First-principles data

Calculations on the gas-phase reaction HfF3Cl → HfF2Cl + F with ωB97M-V//PBE0-D3(BJ) (remark: not checked against measurements) yield an enthalpy of bond dissociation at 298 K of 663.3 kJ mol⁻¹, a Δ_rG (298 K, 1 bar) of 620 kJ mol⁻¹, a Δ_rG (500 K, 1 bar) of 591 kJ mol⁻¹ and a Δ_rG (700 K, 1 bar) of 562 kJ mol⁻¹.
With ωB97M-V//ωB97X-D3(BJ), we obtain for gas-phase CO elimination from Rh(SiH3)(CO)4⁻ yielding Rh(SiH3)(CO)3⁻ (remark: not checked against measurements) a dissociation energy D_0 of 0.02 eV.
With RPBE on rescaled r²SCAN geometries, we obtain for a freestanding 1.11 nm thick membrane with (111) surface orientation, made of Ir [Fm-3m, No. 225] (5 atomic layers, with 7.8 Cl atoms/nm² adsorbed in an ordered layer on the top face, 300 K, current along [1-21]) (remark: not checked against measurements; the adsorbed atoms are so close that they probably repel and overlap) a ballistic conductance per unit width at E − E_F = -0.2 eV of 21.4 G₀/nm, a ballistic conductance per unit width at E − E_F = -0.1 eV of 22.1 G₀/nm, a ballistic conductance per unit width at E − E_F = +0.1 eV of 20.4 G₀/nm and a ballistic conductance per unit width at E − E_F = +0.2 eV of 20.9 G₀/nm.
With HSE06+rVV10 on r²SCAN+rVV10 geometries, we obtain for one Ru atom on free-standing monolayer 1H-WS2 with one W vacancy (where it lands, in a periodic sheet of 80 atoms) a highest occupied eigenvalue aligned to the electrostatic vacuum potential on the atom's side of -5.55 eV and an E_LUMO − E_vac (atom side) of -4.79 eV.
Calculations on an O atom (bonded to 3 Ga at 1.82 to 1.89 Å) in amorphous In-Ga-O with In:Ga = 1:2 (defect-free, quenched sample 1) with LAK on r²SCAN geometries (remark: such values missed their lab check; a learned potential made the glass) yield an electric quadrupole coupling constant C_Q of the O-17 nucleus of 4.64 MHz.
Calculations on AlBr2I_ad → AlBrI_ad + Br_ad on Al-terminated γ-TiAl (110) with rev-vdW-DF2 (remark: this method missed its lab check) yield an activation barrier relative to the adsorbed reactant of 0.07 eV and an E_a,app (from the gas-phase reactant) of -2.12 eV.
Calculations on CH3CH2CH2CH2 on Al/Ir-terminated IrAl(110) with rev-vdW-DF2 (remark: this method missed its lab check) yield a formation energy (reference species: CH4(g), H2(g)) of 2.03 eV.
Calculations on dissociative electron capture by gaseous SiHFBr to give SiHF + Br⁻ with ωB97M-V//ωB97X-D3(BJ) (remark: not checked against measurements) yield a thermochemical threshold E_th(0 K) of -0.75 eV.
With PBEsol ΔSCF on r²SCAN+rVV10 geometries, we obtain for a C atom (bonded to 3 H and C; C-C 1.49 Å) of gaseous acetylacetone (enol) (Hacac) (isolated molecule) an E_B(C 1s) (E_vac = 0, calibrated to one experimental line) of 291.20 eV and a XPS chemical shift of C 1s vs. C bonded to 4 H in CH4(g) of 0.36 eV.
Calculations on adsorbed AlCl3 on β-Ga2O3(010) after fluorination to 2.9 terminal plus 8.7 bridging F per nm² (coverage 0.73 per nm², intact) with RPA+rSE@PBEsol//r²SCAN+rVV10 (remark: not checked against measurements; counts from the monomer, though the vapour can be largely dimers; the surface is metastable, as it has a lower form) yield an adsorption energy E_ads (negative = exothermic) of -2.36 eV.
Calculations on a single Co adatom on one layer of pseudomorphic Ru on Ta(110) with PBEsol (remark: the same calculation in r2SCAN+rVV10 missed its lab check on metal adatoms; it's partly embedded in the top layer; functionals disagree on its spin; the clean slab's structure differs between functionals; the added element's arrangement is assumed) yield an E_ad, free-atom reference (negative for exothermic adsorption) of -5.564 eV.
Calculations on the O–C complex (O_i–C_Al) in alpha-Al2O3 (charge +2, C1 symmetry, local vibrational mode: the 5th highest of 5) with r2SCAN (remark: its lab check passed, but had no case like this; may lie within the host's longitudinal optical band) yield a harmonic wavenumber of 911 cm-1 and a harmonic LVM frequency with the defect's ¹⁶O replaced by ¹⁸O of 903 cm-1.